Computed values

## YSc2N3 (Cmcm, no. 63), P substituting for N (PN) (next to 2 Sc and 3 Y), sublattice concentration 1/18
r2SCAN results
substitution energy: 2.71 eV

## HfSnS3Se (P-1, no. 2), As substituting for S (AsS) (site 1 of 3), sublattice concentration 1/12
optB86b-vdW results
remark: doubtful: it includes the strain energy of another functional's geometry
substitution energy: 2.04 eV

## Pt2Si3 (P63/mmc), Ni substituting for Pt, 1 in 16
MACE-MPA-0 (machine-learned potential) results
substitution energy: 0.39 eV

## bismuth indate (BiInO3) (R3c, no. 161), Ge substituting for Bi (GeBi), sublattice concentration 1/8
PBEsol results
substitution energy: 1.02 eV

## chromium metal (Cr) (Pm-3n, no. 223), substitutional Cu dopant (CuCr) (12-fold site), sublattice concentration 1/32
r2SCAN+rVV10 results
substitution energy: 0.75 eV

## ordered PbZr0.5Ti0.5O3 (Cm, no. 8), H substituting for O (HO) (next to 2 Zr), sublattice concentration 1/18
PBEsol results
substitution energy: 4.58 eV

## Mg2Pt6B (Fm-3m), Ca substituting for Mg, 1 in 8
HSE06 results
substitution energy: -0.19 eV

## Sr3Ca2Sb3 (P63/mcm), Sc substituting for Ca, 1 in 8
PBEsol results
substitution energy: 1.01 eV

## MAX-phase Zr2InN, Si substituting for In (SiIn), sublattice concentration 1/8
r2SCAN results
substitution energy: 0.37 eV

## c-hafnium(IV) nitride, Ag substituting for Hf (AgHf), sublattice concentration 1/24
PET-OMat-S (machine-learned potential) results
substitution energy: 8.32 eV

## WC-type molybdenum phosphide, Zn substituting for Mo (ZnMo), sublattice concentration 1/27
PET-MAD-S 1.6 (machine-learned potential) results
substitution energy: 2.39 eV

## MgPd4Sn2 (R-3m, no. 166), Ni substituting for Pd (NiPd) (5-fold site), sublattice concentration 1/16
PBEsol results
substitution energy: 0.87 eV

## Hf4IrPd (P4/mcc, no. 124), Pt substituting for Pd (PtPd), sublattice concentration 1/4
TM results
remark: doubtful: it includes the strain energy of another functional's geometry
substitution energy: -0.90 eV

## ScNbPd6 (P4/mmm, no. 123), Au substituting for Pd (AuPd) (next to 4 Nb and 8 Pd), sublattice concentration 1/24
MACE-MPA-0 (machine-learned potential) results
substitution energy: 0.72 eV

## Rh4ZnGe2 (P4/mmm, no. 123), Cd substituting for Zn (CdZn), sublattice concentration 1/4
r2SCAN+rVV10 results
remark: doubtful: it includes the strain energy of another functional's geometry
substitution energy: 1.51 eV

## LaIr3Pt2 (P6/mmm, no. 191), Co substituting for Pt (CoPt), sublattice concentration 1/12
r2SCAN results
substitution energy: 1.01 eV

## RuCuO4 (Pnc2, no. 30), Sn substituting for Ru (SnRu), sublattice concentration 1/4
PBEsol results
remark: doubtful: a missing or small moment may come from starting with too little spin, or none
substitution energy: -0.34 eV

## VSnS2Se2 (P-3m1, no. 164), Ga substituting for vanadium (Ga_V), sublattice concentration 1/4
HSE06 results
remark: doubtful: it includes the strain energy of another functional's geometry
substitution energy: 1.96 eV

## EuFe2Si2 (I4/mmm, no. 139), Cr substituting for Fe (CrFe), sublattice concentration 1/10
MACE-MPA-0 (machine-learned potential) results
substitution energy: 0.76 eV

## BeZn3O4 (Pmn2_1, no. 31), In substituting for Zn (InZn) (site 1 of 2), sublattice concentration 1/12
r2SCAN+D4 results
substitution energy: 1.55 eV

## 1T-niobium disulphide, O substituting for S (OS), sublattice concentration 1/18
r2SCAN+rVV10 results
remark: doubtful: it includes the strain energy of another functional's geometry
substitution energy: -1.93 eV

## La3YO6 (R-3, no. 148), P substituting for O (PO) (site 1 of 2), sublattice concentration 1/24
PBEsol results
substitution energy: 6.93 eV

## gallium(II) selenide (GaSe) (P-6m2, no. 187), Mg substituting for Se (MgSe) (site 2 of 2), sublattice concentration 1/16
r2SCAN+rVV10 results
remark: doubtful
substitution energy: 2.93 eV

## Rb2AcLaSe4 (P2/m, no. 10), Y substituting for La (YLa), sublattice concentration 1/4
r2SCAN results
substitution energy: 0.38 eV